Calculated properties

When the reaction Al(dmae)3* + 3 H* (on O) → Al vacancy holding 3 H + Al(dmae)3(g) (dmae = 2-dimethylaminoethoxide) at a top Al atom (originally bonded to 3 O) on unmodified α-Al₂O₃(0001) surface (1.37 nm² supercell) is calculated with r²SCAN+rVV10 (remark: not checked against measurements; a state may be metastable; crowded by its periodic images), the desorption energy of the volatile etch product is 6.49 eV. When the reaction ZnCl2(NH3)2* + 2 H* (on O) → Zn vacancy holding 2 H + ZnCl2(NH3)2(g) at a top Zn atom (originally bonded to 3 O) on bare wz-ZnO(10-10) (1.34 nm² supercell) is calculated with r²SCAN+rVV10 (remark: not checked against measurements; a state may be metastable), the desorption energy of the volatile etch product is 3.72 eV. When the reaction Hf(CH3COO)3* + F* → Hf vacancy + HfF(CH3COO)3(g) at a top Hf atom (originally bonded to already come out onto the surface, 6.3 Å from its site, and has 6 F) on fluorinated monoclinic HfO2(-111), with 18.3 F per nm² (in a rebuilt form of the surface, 1.31 nm² cell) is calculated with rev-vdW-DF2//r²SCAN+rVV10 (remark: not checked against measurements; includes a rearrangement of the surface; the surface has many rebuilt forms, and lower ones may exist; the surface is metastable, as it has a lower form), the desorption energy of the volatile etch product is 3.43 eV. When the reaction HfCl* + 3 F* → Hf vacancy + HfF3Cl(g) at a top Hf atom (originally bonded to 6 F) on HfF4(100) (1.52 nm² cell) is calculated with rev-vdW-DF2//r²SCAN+rVV10 (remark: not checked against measurements), the desorption energy of the volatile etch product is 2.65 eV. When the reaction Mg(NMe3)2* + 2 Cl* → Mg vacancy + MgCl2(NMe3)2(g) at a top Mg atom (originally bonded to 5 Cl) on MgCl2(10-14) (1.56 nm² cell) is calculated with RPBE//r²SCAN+rVV10 (remark: not checked against measurements; a state may be metastable), the desorption energy of the volatile etch product is 0.00 eV. We ran r²SCAN+rVV10 on the reaction Zr(NMe2)* + 3 F* → Zr vacancy + ZrF3(NMe2)(g) at a top Zr atom (originally bonded to 6 F) on β-ZrF4(100) (1.54 nm² cell) (remark: not checked against measurements) and found that its desorption energy of the volatile etch product is 3.95 eV. We ran r²SCAN+rVV10 on the reaction Ru(acac)3* → Ru(acac)3(g) at the added Ru atom (originally bonded to 3 Ru) on Ru(0001) with an adatom (1.57 nm² cell) (remark: not checked against measurements; crowded by its periodic images; its electronic state is in doubt) and found that its desorption energy of the volatile etch product is 4.42 eV. We ran ωB97M-V//r²SCAN+rVV10 on the reaction Hf(acac)2* + 2 F* → HfF2(acac)2(g) at the added Hf atom (originally bonded to 6 F) on HfF₄(100) with one added HfF₄ unit (1.52 nm² supercell) (remark: not checked against measurements) and found that its desorption energy of the volatile etch product is 3.19 eV. When the reaction AlI2* + F* → Al vacancy + AlFI2(g) at a top Al atom (originally bonded to 5 F) on surface site with coordination number 5 on α-AlF₃(01-12) (1.92 nm² supercell) is calculated with ωB97M-V//r²SCAN+rVV10 (remark: not checked against measurements; a state may be metastable), the desorption energy of the volatile etch product is 3.95 eV. We ran ωB97M-V//r²SCAN+rVV10 on the reaction Ni(CNCH3)* + 2 Cl* → Ni vacancy + NiCl2(CNCH3)(g) at a top Ni atom (originally bonded to 5 Cl) on NiCl₂(10-14) (1.44 nm² supercell) (remark: not checked against measurements; another spin state is close in energy) and found that its desorption energy of the volatile etch product is 3.34 eV. When the reaction SnCl3* + F* → Sn vacancy + SnFCl3(g) at a top Sn atom (originally bonded to 6 F) on SnF₄(001) (1.65 nm² supercell) is calculated with HSE06-D3(BJ)//r²SCAN+rVV10 (remark: not checked against measurements; a state may be metastable), the desorption energy of the volatile etch product is 2.50 eV. When the reaction Ga(acac)* + 2 F* → Ga vacancy + GaF2(acac)(g) at a top Ga atom (originally bonded to 3 F and 2 O) on (010) surface of fluorinated β-Ga₂O₃, 11.6 F atoms/nm² (1.37 nm² supercell) is calculated with HSE06-D3(BJ)//r²SCAN+rVV10 (remark: not checked against measurements; the surface is metastable, as it has a lower form), the desorption energy of the volatile etch product is 4.36 eV. When the reaction Zn(py)2* + 2 F* → Zn vacancy + ZnF2(py)2(g) (py = pyridine) at a top Zn atom (originally bonded to 5 F) on ZnF2(110) (1.65 nm² cell) is calculated with HSE06-D3(BJ)//r²SCAN+rVV10 (remark: not checked against measurements; a state may be metastable), the desorption energy of the volatile etch product is 3.73 eV. When the reaction La(hfac)* + 2 Cl* → La vacancy + LaCl2(hfac)(g) at a top La atom (originally bonded to 8 Cl) on LaCl₃(10-10) (1.96 nm² supercell) is calculated with HSE06-D3(BJ)//r²SCAN+rVV10 (remark: not checked against measurements), the desorption energy of the volatile etch product is 4.67 eV. We ran HSE06-D3(BJ)//r²SCAN+rVV10 on the reaction In(hfac)3* → In vacancy + In(hfac)3(g) at a top In atom (originally bonded to 3 O and 3 F) on fluorine-terminated bixbyite-type In₂O₃(111) with a F surface density of 3.4 nm⁻² (1.78 nm² supercell) (remark: not checked against measurements; a state may be metastable) and found that its desorption energy of the volatile etch product is 2.95 eV. When the reaction Y(CH3)3* → Y vacancy + Y(CH3)3(g) at a top Y atom (originally bonded to 3 O and 3 F) on fluorine-terminated bixbyite-type Y₂O₃(111) with a F surface density of 3.1 nm⁻² (1.94 nm² supercell) is calculated with ωB97M-V//r²SCAN+rVV10 (remark: not checked against measurements; a state may be metastable), the desorption energy of the volatile etch product is 8.18 eV. We ran ωB97M-V//r²SCAN+rVV10 on the reaction Ba(acac)* + F* → Ba vacancy + BaF(acac)(g) at a top Ba atom (originally bonded to 7 F) on BaF2(111) (1.48 nm² cell) (remark: not checked against measurements) and found that its desorption energy of the volatile etch product is 5.66 eV. When the reaction ZrI3* + F* → Zr vacancy + ZrFI3(g) at a top Zr atom (originally bonded to already come out onto the surface, 6.4 Å from its site, and has 6 F) on fluorinated m-ZrO₂(-111), F areal density 18.0 × 10¹⁴ cm⁻² (for a reconstructed variant of the surface, lateral cell area 1.33 nm²) is calculated with RPBE//r²SCAN+rVV10 (remark: not checked against measurements; the surface has many rebuilt forms, and lower ones may exist; the surface is metastable, as it has a lower form), the desorption energy of the volatile etch product is 0.44 eV. When the reaction LaCl* + 2 F* → La vacancy + LaF2Cl(g) at a top La atom (originally bonded to 9 F) on LaF₃(0001) (1.33 nm² supercell) is calculated with HSE06-D3(BJ)//r²SCAN+rVV10 (remark: not checked against measurements), the desorption energy of the volatile etch product is 6.11 eV. We ran rev-vdW-DF2//r²SCAN+rVV10 on the reaction Zn(OCH3)2* → Zn vacancy + Zn(OCH3)2(g) at a top Zn atom (originally bonded to 4 Cl) on delta-ZnCl₂ (100) (1.82 nm² supercell) (remark: not checked against measurements) and found that its desorption energy of the volatile etch product is 3.03 eV. We ran ωB97M-V//r²SCAN+rVV10 on the reaction Al* + 3 F* → Al vacancy + AlF3(g) at a top Al atom (originally bonded to 4 F and 2 O) on amorphous AlOF (for a reconstructed variant of the surface, lateral cell area 1.39 nm²) (remark: not checked against measurements; one site of one small amorphous model) and found that its desorption energy of the volatile etch product is 5.40 eV. We ran ωB97M-V//r²SCAN+rVV10 on the reaction Mg(hfac)* + F* → Mg vacancy + MgF(hfac)(g) at a top Mg atom (originally bonded to 5 F) on MgF₂(110) (1.58 nm² supercell) (remark: not checked against measurements) and found that its desorption energy of the volatile etch product is 5.74 eV. We ran rev-vdW-DF2//r²SCAN+rVV10 on the reaction Cu(NH3)* + 2 Cl* → Cu vacancy + CuCl2(NH3)(g) at a top Cu atom (originally bonded to 4 Cl) on CuCl2(001) (1.67 nm² cell) (remark: not checked against measurements; a lower magnetic state may exist; its electronic state is in doubt) and found that its desorption energy of the volatile etch product is 1.90 eV. We ran rev-vdW-DF2//r²SCAN+rVV10 on the reaction ScBr* + 2 F* → Sc vacancy + ScF2Br(g) at a top Sc atom (originally bonded to 5 F) on fivefold site on the (100) surface of ScF₃ (1.62 nm² supercell) (remark: not checked against measurements; the vacancy's form may be peculiar to r2SCAN+rVV10) and found that its desorption energy of the volatile etch product is 5.10 eV.